Simulation summary

According to r2SCAN, SnC2N4 in Pbcn, #60 has a volume of 15 Å³ per atom.

At the r2SCAN level, Be5Ge2Si3N10 in P21, #4 shows a calculated band gap of 5.1 eV.

According to r2SCAN, NiBO3 in Cmcm, #63 has a magnetic moment of 0.2 μB per atom.

At the HSE06 level, SnCa4As4 in P-421c, #114 shows a calculated band gap of 1.3 eV.

According to r2SCAN, AuSbTe in P3m1 has a magnetic moment of 0.0 μB per atom.

At the r2SCAN level, Rb2CaCdF6 in I4/m shows a density of 4.20 g/cm³, an energy above competing phases of -2 meV/atom and a cohesive energy of 4.21 eV/atom.

At the HSE06 level, IrSi2 in P4/mbm, #127 shows a calculated band gap of 0.0 eV.

At the r2SCAN level, GaZn2Au2Cu in P-3m1, #164 shows a density of 12.13 g/cm³, an energy above competing phases of 81 meV/atom, a cohesive energy of 2.87 eV/atom and a states at Fermi level of 0.22 per eV per atom.